Compound	Case	Theory	Remark	IR band strength lost per cell, taken as that of one line with the same peak amplitude [km/mol]
α-cristobalite SiO2(101) with 4.9 single silanols per nm²	loss peak (mostly the O-H stretch of weakly hydrogen-bonded OH bonded to Si) in the infrared difference spectrum (after less before, reacting groups only, field normal to the surface, 20 cm-1 line width) of the step O-H* + HfCp(NMe2)3 → O-Hf(NMe2)3* + CpH, 1.6 nm² cell	r²SCAN+rVV10	not checked against measurements; the product may have lower forms	17